Simulation summary

At the hybrid DFT (HSE06) level, a Cd dopant on an Ag site (site 3 of 3) in Ag2Cu [C2/m] (sublattice concentration 1/24) shows a substitution energy of -0.32 eV.